Simulation summary

compound	symmetry	system	functional	remark	electronic DOS in a window of about ±0.2 eV centered on the Fermi energy [states/eV per atom]
WReS4	#59	two-dimensional (2D) nanosheet, 3 layers thick	vdW-DF-cx	-	0.481
Sn2HgBi2	#2	(001) face, 5.7 Å thick	LDA	doubtful	0.633